DFT results

K2PbF4 (No. 139); DFT (PBEsol); directionally averaged hole effective mass (harmonic mean) 0.552 m0
Cu2ScAlO4 (No. 12), uniaxial strain ∥ [010]: -0.5%; DFT (PBEsol) (remark: doubtful); directionally averaged hole effective mass (harmonic mean) 0.999 m0
Cd2HgF6 (No. 164), biaxially strained by +3% in the (0001) plane, cell otherwise fixed; r2SCAN meta-GGA; directionally averaged hole effective mass (harmonic mean) 6.801 m0; average in-plane stress (tensile positive) 5.911 GPa
CaMg2PBi (P3m1), +3.6% biaxial strain in the (11-20) plane, other dimensions held; WC (remark: doubtful: the gap is so narrow that the bands may be inverted); directionally averaged hole effective mass (harmonic mean) 0.153 m0
CaMgFeH6 (F-43m); DFT-LDA (remark: doubtful); directionally averaged hole effective mass (harmonic mean) 7.976 m0
monoclinic HfO2 (P21/c), -1.5% biaxial strain in the (001) plane; vdW-DF-cx (remark: doubtful); directionally averaged hole effective mass (harmonic mean) 2.886 m0
InGaAlAs3 (No. 44); DFT (PBEsol); directionally averaged hole effective mass (harmonic mean) 0.092 m0
TiSn3O8 (No. 121); DFT (PBE) (remark: doubtful); directionally averaged hole effective mass (harmonic mean) 5.392 m0
InSc3O6 (Cm); DFT (PBEsol); directionally averaged hole effective mass (harmonic mean) 3.362 m0
Na3V6N11 (No. 100); r²SCAN+D3(BJ); directionally averaged hole effective mass (harmonic mean) 1.674 m0
Hf2ZrGeO8 (No. 3), lattice parameters set to Hf2TiGeO8 values; DFT (PBEsol) (remark: doubtful); directionally averaged hole effective mass (harmonic mean) 3.513 m0
PAsO4 (No. 62), biaxially strained by -2.4% in the (001) plane, cell otherwise fixed; r²SCAN+rVV10; directionally averaged hole effective mass (harmonic mean) 2.203 m0; ΔE vs. the undeformed cell 7.800 meV atom⁻¹; average in-plane stress (tensile positive) -4.467 GPa